Simulation summary

Formula  Case  Method  Remark  Result
amorphous Ga2O3  Ga atom (bonded to 4 O; 3.34 Å from the defect) (the lower in coupling of 2 such) at an O vacancy (charge 0; the missing O was bonded to 3 Ga; nearest metals Ga at 1.4 Å, Ga at 1.5 Å, Ga at 2.3 Å, Ga at 3.3 Å and Ga at 3.3 Å)  r²SCAN  such values missed their lab check; a learned potential made the glass  ⁷¹Ga quadrupole coupling constant (C_Q) -7.2 MHz; EFG tensor asymmetry 0.66
a-In–Ga–Zn–O with cation ratio In:Ga:Zn = 1:4:1  Ga atom (bonded to 5 O; 3.30 Å from the defect) at an O vacancy (charge +2; the missing O was bonded to 1 In and 2 Ga; nearest metals Ga at 2.6 Å, In at 2.6 Å, Ga at 2.8 Å, Ga at 3.0 Å and Ga at 3.2 Å)  HSE06 on r²SCAN geometries  such values missed their lab check; a learned potential made the glass  ⁷¹Ga quadrupole coupling constant (C_Q) 3.8 MHz
amorphous Ga-Zn oxide (Ga:Zn = 2:1)  Ga atom (with a share of the trapped electrons; neighbours O at 1.87, 1.92 and 1.98 Å; nearest metal Ga at 2.45 Å; 1.82 Å from the defect) at an O vacancy holding one H (charge -1; as H on metal; the missing O was bonded to 3 Ga; nearest metals Ga at 1.7 Å, Ga at 1.8 Å, Ga at 2.2 Å, Zn at 2.9 Å and Ga at 3.1 Å)  HSE06 on r²SCAN geometries  such values missed their lab check; a learned potential made the glass; metals trap two of the electrons  ⁷¹Ga quadrupole coupling constant (C_Q) 25.5 MHz; EFG tensor asymmetry 0.76
amorphous oxide of Ga and Zn in the atomic ratio 5:1  Ga atom (bonded to 4 O; to 5 O without the defect; 3.47 Å from the defect) at two interstitial H from a split H2 (charge 0; as one H on metal and a hydroxyl; the metals nearest to either H are Ga at 1.6 Å, Ga at 2.4 Å, Ga at 2.5 Å, Zn at 2.8 Å and Ga at 3.0 Å)  HSE06 on r²SCAN geometries  such values missed their lab check; a learned potential made the glass  ⁷¹Ga quadrupole coupling constant (C_Q) 17.1 MHz
amorphous In-Ga oxide (In:Ga = 1:5)  Ga atom (bonded to 5 O; 3.78 Å from the defect) at an O vacancy holding one H (charge -1; as H on metal; the missing O was bonded to 1 In and 2 Ga; nearest metals Ga at 1.3 Å, Ga at 1.8 Å, In at 2.4 Å, Ga at 3.1 Å and Ga at 3.6 Å)  LAK on r²SCAN geometries  such values missed their lab check; a learned potential made the glass; the structure isn't a minimum in HSE06; it may ionize in a larger cell; metals trap two of the electrons, and in HSE06 such forms are almost never as stable as charge +1  ⁷¹Ga quadrupole coupling constant (C_Q) 9.4 MHz